* CaAgCoAs2 (I-4m2), (001) in-plane biaxial strain of -0.5%: DFT-PBE magnetic moment 0.0 μB/atom
* Ag3Cu3Sn2 (Pmm2): DFT (r2SCAN) longest distance from Sn to its first shell of neighbours 3.043 Å
* Mg2SSe (P3m1), +1% uniaxial strain along [0001]: r²SCAN+D3(BJ) calculated smallest direct gap 3.543 eV
* TlInS3 (R3m): MACE-MPA-0+D3(BJ) (machine-learned potential) volume 22 Å³/atom